Calculated properties

Formula	Symmetry	Theory	Result
La2Pd3ZnGe4	P-4m2, no. 115	r²SCAN	mean La Bader volume 21.8 Å^3; mean Pd Bader volume 20.4 Å^3; mean Zn Bader volume 15.4 Å^3; mean Ge Bader volume 18.7 Å^3
CoNi2	Pnma, no. 62	r²SCAN	mean Co Bader volume 10.3 Å^3; mean Ni Bader volume 10.7 Å^3
Ta6Mo5Sn	Immm, no. 71	r²SCAN	mean Ta Bader volume 15.8 Å^3; mean Mo Bader volume 18.0 Å^3; mean Sn Bader volume 20.4 Å^3
Ba5MgIn2	I4/mcm, no. 140	r²SCAN	mean Ba Bader volume 40.1 Å^3; mean Mg Bader volume 70.5 Å^3; mean In Bader volume 56.3 Å^3
Sr2ScZn3Sn4	P-4m2, no. 115	r²SCAN	mean Sr Bader volume 21.1 Å^3; mean Sc Bader volume 14.0 Å^3; mean Zn Bader volume 20.6 Å^3; mean Sn Bader volume 34.4 Å^3
AgCrZrS4	P2/m, no. 10	r²SCAN	mean Ag Bader volume 18.5 Å^3; mean Cr Bader volume 9.8 Å^3; mean Zr Bader volume 12.2 Å^3; mean S Bader volume 25.8 Å^3
Nd2Co7B3	P6/mmm, no. 191	r²SCAN	mean Nd Bader volume 16.7 Å^3; mean Co Bader volume 12.0 Å^3; mean B Bader volume 8.6 Å^3
BaMgAlSn2	I-4m2, no. 119	r²SCAN	mean Ba Bader volume 29.2 Å^3; mean Mg Bader volume 7.6 Å^3; mean Al Bader volume 20.5 Å^3; mean Sn Bader volume 42.4 Å^3
Eu5Ge3	I4/mcm, no. 140	r²SCAN	mean Eu Bader volume 24.4 Å^3; mean Ge Bader volume 36.4 Å^3
Pt2AgZn2	P4/mbm, no. 127	r²SCAN	mean Pt Bader volume 19.2 Å^3; mean Ag Bader volume 17.3 Å^3; mean Zn Bader volume 11.0 Å^3
Zr4GeC3	P63/mmc	r²SCAN	mean Zr Bader volume 12.5 Å^3; mean Ge Bader volume 24.6 Å^3; mean C Bader volume 14.8 Å^3
CuZn2	Cmcm	r²SCAN	mean Cu Bader volume 12.6 Å^3; mean Zn Bader volume 13.2 Å^3